Computed values

When a (1 1 -1)-oriented surface of K2N2O5 [P-1] is calculated with r2SCAN (remark: about 0.7 eV less on a face of like energy), the semilocal ionisation potential IP = E_vac − E_V is 5.57 eV and the electron affinity E_ea calculated with a semilocal XC functional is 2.58 eV. When a (0001)-oriented surface of Y6TeO12 [R-3] (atoms: as cut) is calculated with r2SCAN+rVV10, the semilocal ionisation potential IP = E_vac − E_V is 6.83 eV and the electron affinity E_ea calculated with a semilocal XC functional is 3.16 eV.